Computed values

## In_P point defect near the Al$_{2}$O$_{3}$/In-terminated InP(001) heterointerface, 4.7 Å into the InP from interface 2, the lower cation-terminated (001) face of InP against Al2O3, at a site bonded to 4 In
HISS results
remark: one site in one model; a metastable level in HSE06; the same calculation in HSE06 missed its lab check
thermodynamic charge transition level ε(+2/+1) referenced to the InP valence band maximum: 0.73 eV
thermodynamic charge transition level ε(+1/0) referenced to the InP valence band maximum: 0.63 eV